Simulation summary

Si-terminated hexagonal MoSi2(10-11) with adsorbed I2
functional: r²SCAN+rVV10//rev-vdW-DF2
remark: the same calculation in rev-vdW-DF2 missed its lab check on binding energies; some starts fell apart, so it may be short-lived
ΔG of adsorption at 200 °C and a pressure of 10 Pa, harmonic adsorbate model: 0.21 eV
ΔG of adsorption at 300 °C and a pressure of 10 Pa, harmonic adsorbate model: 0.44 eV
ΔG of adsorption at 400 °C and a pressure of 10 Pa, harmonic adsorbate model: 0.67 eV

the reaction W((CH3)3CN)2(N(CH3)2)* → W((CH3)3CN)(N(CH3)2)* + (CH3)3CN* on W(110)
functional: rev-vdW-DF2
breaking W-N bond distance at the TS: 2.63 Å
magnitude of the TS imaginary frequency with the slab atoms held fixed: 134 cm^-1
transition-state net Bader charge of the adsorbate: -1.53 e
ZPE difference between transition state and initial state: -0.07 eV

interstitial H in amorphous In-Ga-Zn oxide (In:Ga:Zn = 4:2:3), 168-atom sample no. 2
functional: HISS
remark: a learned potential made the glass; not checked against measurements
position of the (+1/-1) defect level below the bottom of the conduction band (energetically most favourable site for each charge, hydride centres only at -1): -0.58 eV
Ec − E(+1/-1), lowest-energy site for each charge state: -0.49 eV

B-Ta2O5, Cl_i defect
functional: HSE06 hybrid DFT
remark: a lower state may be missing; the host's gap is unsure; this method missed its lab check
ε(+1/-1) − Ev: 2.77 eV
Ec − ε(+1/-1): 1.99 eV